Calculated properties

r2SCAN+rVV10 predicts that CdGaAlTe4 (space group I-4) has a wavenumber of the lowest optical phonon at the Γ point of 53 1/cm and a top of the phonon spectrum at Γ with the LO–TO correction applied of 327 1/cm.
r2SCAN+rVV10 gives defect chalcopyrite CdIn2Te4 (space group I-4) a wavenumber of the lowest optical phonon at the Γ point of 46 1/cm and a top of the phonon spectrum at Γ with the LO–TO correction applied of 185 1/cm.
r2SCAN+rVV10 predicts that CsBiS2 (space group #166) has a wavenumber of the lowest optical phonon at the Γ point of 41 1/cm, a top of the phonon spectrum at Γ with the LO–TO correction applied of 265 1/cm and a mean polar phonon frequency of 56 1/cm.
r2SCAN+rVV10 predicts that LuAgTe2 (space group #141) has a wavenumber of the lowest optical phonon at the Γ point of -25 1/cm and a maximum phonon frequency ω_max of 167 1/cm.
r2SCAN+rVV10 predicts that CsAgHfS3 (space group #63) has a wavenumber of the lowest optical phonon at the Γ point of -61 1/cm and a top of the phonon spectrum at Γ with the LO–TO correction applied of 327 1/cm.
r2SCAN+rVV10 predicts that Na2SrZnSb2 (space group Pmc21) has a wavenumber of the lowest optical phonon at the Γ point of 54 1/cm, a top of the phonon spectrum at Γ with the LO–TO correction applied of 215 1/cm and a mean polar phonon frequency of 97 1/cm.
r2SCAN+rVV10 gives K4CdAs2 (space group R-3m) a wavenumber of the lowest optical phonon at the Γ point of 38 1/cm and a top of the phonon spectrum at Γ with the LO–TO correction applied of 276 1/cm.
r2SCAN+rVV10 gives RbB2F7 (space group #5) a wavenumber of the lowest optical phonon at the Γ point of 54 1/cm and a top of the phonon spectrum at Γ with the LO–TO correction applied of 1296 1/cm.